When a surface W atom (bonded to 10 W, and to S of the adsorbate; level with the adsorbate-free surface's top heavy atom; one of 2 alike) beside reacted SF6 (split into FS (on W) and 5 × F (on W)) on uncovered (110) face of tungsten (surface coverage 0.88 nm⁻²) is calculated with RPBE ΔSCF on r²SCAN+rVV10 geometries (remark: its lab check passed, but had no case like this; other products may be lower), the core-level W 4f7/2 binding energy (from the Fermi level, calibrated to one measured line) is 31.20 eV and the core-level W 4f7/2 binding-energy shift (relative to the substrate's own line) is -0.19 eV.